molybdenum (Im-3m, cubic), kink in a step parallel to the [1-11] direction on the (110) facet, unreconstructed, from the vicinal (17 14 -5) and (15 10 -3) surfaces with kinks 11.7 and 9.9 Å apart and terraces 9.1 and 8.7 Å wide, mean of its two sorts of kink / r2SCAN+rVV10 on rescaled PBEsol geometries (remark: this method missed its lab check) / energy cost of forming a single kink: 326 meV / inverse linear density of thermal kinks estimated at 25 °C with no kink–kink interaction: 43000 nm / inverse linear density of thermal kinks estimated at 200 °C with no kink–kink interaction: 400 nm / inverse linear density of thermal kinks estimated at 400 °C with no kink–kink interaction: 37 nm
Cu (Fm-3m), kink in the B step (close-packed, with a triangular microfacet) on the (111) surface, unreconstructed, from the vicinal (13 15 7) surface with kinks 8.8 Å apart and terraces 7.3 Å wide / r2SCAN+rVV10 on rescaled PBEsol geometries (remark: this method missed its lab check; not converged with the slab's thickness or the k-mesh) / energy cost of forming a single kink: 152 meV / inverse linear density of thermal kinks estimated at 25 °C with no kink–kink interaction: 46 nm / inverse linear density of thermal kinks estimated at 200 °C with no kink–kink interaction: 5.5 nm / inverse linear density of thermal kinks estimated at 400 °C with no kink–kink interaction: 2.0 nm